| Compound | Space group | System | Theory | Work function Φ [eV] |
|---|---|---|---|---|
| cubic W₂Zr(111) surface | Fd3̄m, #227 | terminated by a half layer of W, with Zr beneath | DFT (r2SCAN) | 3.00 |